1. clean Ir(111), Br atom (bonded to Si) of intact adsorbed SiBr4, coverage 0.98 per nm²: r2SCAN+rVV10 (remark: at best metastable, as a reacted form is lower) bromine–silicon bond length 2.29 Å, height h above the top non-H atom of the adsorbate-free slab 4.7 Å